DFT results

Compound  Symmetry  Theory  Remark  Voltage for the loosest Na atom [V]  Volume that the loosest Na atom takes up [Å³]  Binding energy of the loosest Na atom [eV]  Change of the cell's net moment with one Na atom removed [μB]  Voltage at which the first Na leaves [V]
Na3O7Si2Tm  P6_3  r²SCAN  4f moments left out  4.61  -3.6  4.61  0.99  4.61